We ran r2SCAN ΔSCF on r2SCAN+rVV10 geometries on a surface N atom (bonded to 2 Si, and to C of the adsorbate; 0.3 Å below the adsorbate-free surface's top heavy atom) beside reacted CHF3 (split into CHF (on N) and 2 × F (on Si)) on bare β-Si3N4 (0001) surface (coverage 0.67 per nm²) (remark: its lab check passed, but had no case like this; the surface is metastable, as it has a lower form; other products may be lower; less sure, as electrons probably drifted into a level that the hole pulls down) and found that its N 1s core-level binding energy (CLBE, from the surface's pre-adsorption vacuum level, aligned to one measured peak) is 405.24 eV, its N 1s CLS relative to the substrate component is 2.61 eV and its ΔBE_final(N 1s) vs. substrate peak is 0.11 eV.
When an N atom (bonded to H, C and Si) of intact adsorbed SiH2(NHtBu)2 on amorphous InGaZnO4 with 6.9 OH per nm² (coverage 0.43 per nm²) is calculated with PBEsol ΔSCF on r2SCAN+rVV10 geometries (remark: its lab check passed, but had no case like this; one small patch, and a learned potential made the glass; the surface is metastable, as it has a lower form; a bond of the surface opens), the N 1s core-level binding energy (CLBE, from the surface's pre-adsorption vacuum level, aligned to one measured peak) is 402.57 eV.
When an N atom (bonded to 2 C and Hf, and to Zn of the surface; one of 2 alike) of intact adsorbed Hf(NMe2)4 on (0001) face of wurtzite-structure ZnO after hydroxylation, carrying 5.6 OH bridges per nm² (coverage 0.92 per nm²) is calculated with PBEsol ΔSCF on r2SCAN+rVV10 geometries (remark: its lab check passed, but had no case like this; the slab has an unscreened polarization field; the slab's own field lowers the top's lines by roughly 0.2 eV against the substrate's; a bond of the surface opens), the N 1s core-level binding energy (CLBE, from the surface's pre-adsorption vacuum level, aligned to one measured peak) is 401.45 eV.
When an N atom (in C6H16HfN2; bonded to 2 C and Hf, and to Zr of the surface) of the adsorbed product of the step O-H* + O-Hf(NEtMe)3* → (O)2Hf(NEtMe)2* + HNEtMe (earlier: Hf(NEtMe)4 binds at O-H and loses NEtMe as HNEtMe) on hydroxylated m-ZrO2(-111) at a bridging OH coverage of 4.5 nm⁻² (coverage 0.75 per nm²) is calculated with HSE06 ΔSCF on r2SCAN+rVV10 geometries (remark: its lab check passed, but had no case like this; the product may have lower forms), the N 1s core-level binding energy (CLBE, from the surface's pre-adsorption vacuum level, aligned to one measured peak) is 402.53 eV.
We ran PBEsol ΔSCF on HSE06 geometries on an N atom (bonded to 1 H at 1.03 Å and 3 Si at 1.84 to 1.87 Å; bonded to the added H; 1.1 Å into the 4H-SiC from the interface) at interstitial H (charge +1; 1.9 Å into the 4H-SiC from the interface) in a stack of nitrided SiO2/4H-SiC(11-20) (remark: atoms' shifts narrowly missed their lab check; one small model of the interface) and found that its N 1s BE (vs. 4H-SiC VBM, calibrated to one measured line) is 398.91 eV.
When a surface N atom (bonded to 3 Al, and to Si of the adsorbate; 0.2 Å above the adsorbate-free surface's top heavy atom) beside reacted SiH2I2 (split into H2ISi (on Al and N) and I (on Al)) on clean AlN(10-10) slab (coverage 1.08 per nm²) is calculated with PBEsol ΔSCF on r2SCAN+rVV10 geometries (remark: its lab check passed, but had no case like this; other products may be lower), the N 1s core-level binding energy (CLBE, from the surface's pre-adsorption vacuum level, aligned to one measured peak) is 402.51 eV and the N 1s CLS relative to the substrate component is 1.16 eV.
When an N atom (in C9H16HfN2; bonded to 2 C and Hf, and to Hf of the surface; N-C 1.38 to 1.47 Å, N-Hf 2.30 Å, N-surface Hf 2.37 Å) of the adsorbed product of the step O-Hf(C5H5)(NMe2)2* + O → O-Hf(C5H5)(NMe2)(NMeCH2)* + OH (earlier: HfCp(NMe2)3 binds at O-H and loses NMe2 as HNMe2) on hydroxylated monoclinic HfO2(-111), with 2.3 terminal OH and 2.3 bridging OH per nm² (coverage 0.76 per nm²) is calculated with PBEsol ΔSCF on r2SCAN+rVV10 geometries (remark: its lab check passed, but had no case like this; the product may have lower forms), the N 1s core-level binding energy (CLBE, from the surface's pre-adsorption vacuum level, aligned to one measured peak) is 403.75 eV.
We ran PBEsol ΔSCF on r2SCAN+rVV10 geometries on an N atom (bonded to H and 2 C, and to Ru of the surface) of intact adsorbed HNEtMe on Ru(0001), with a quarter layer of O in hcp hollows (2×2) (coverage 0.99 per nm²) (remark: its lab check passed, but had no case like this) and found that its binding energy of the N 1s photoemission line (zero at the Fermi level, calibrated using one measured line) is 399.67 eV.
We ran PBEsol ΔSCF on r2SCAN+rVV10 geometries on an N atom (bonded to 2 C and Hf; N-C 1.45 to 1.46 Å, N-Hf 2.09 Å) of intact adsorbed HfCp(NMe2)3 on amorphous SiO2 with 4.1 F per nm² (coverage 0.69 per nm²) (remark: its lab check passed, but had no case like this; one small patch, and a learned potential made the glass; the surface is metastable, as it has a lower form) and found that its N 1s core-level binding energy (CLBE, from the surface's pre-adsorption vacuum level, aligned to one measured peak) is 403.49 eV.
When an N atom (in C4H10N; bonded to 2 C, and to Ti of the surface) of the adsorbed product of the step SiH2(NEt2)2 → SiH2(NEt2)* + NEt2* on clean TiN(100) slab (coverage 0.86 per nm²) is calculated with RPBE ΔSCF on r2SCAN+rVV10 geometries (remark: its lab check passed, but had no case like this; the program warned about the relaxation's electronic state; the product may have lower forms; the hole is probably overscreened in this small cell), the binding energy of the N 1s photoemission line (zero at the Fermi level, calibrated using one measured line) is 397.80 eV and the N 1s CLS relative to the substrate component is 0.58 eV.
When an N atom (in C2H5N; bonded to 2 C, and to 2 Ir of the surface) of the adsorbed product of the step NMe2* → MeN=CH2* + H* (earlier: NMe2 is adsorbed alone) on clean Ir(111) surface (coverage 0.98 per nm²) is calculated with RPBE ΔSCF on r2SCAN+rVV10 geometries (remark: its lab check passed, but had no case like this; the product may have lower forms), the binding energy of the N 1s photoemission line (zero at the Fermi level, calibrated using one measured line) is 398.59 eV.
When an N atom (bonded to 3 Si) of intact adsorbed trisilylamine on clean anatase TiO2(101) (coverage 0.86 per nm²) is calculated with HSE06 ΔSCF on r2SCAN+rVV10 geometries (remark: its lab check passed, but had no case like this; at best metastable, as a reacted form is lower), the N 1s core-level binding energy (CLBE, from the surface's pre-adsorption vacuum level, aligned to one measured peak) is 403.62 eV.